Computed values

## Mg2STe in R3m
PET-MAD-S 1.6+D3(BJ) (machine-learned potential) results
average volume per atom: 27 Å^3/atom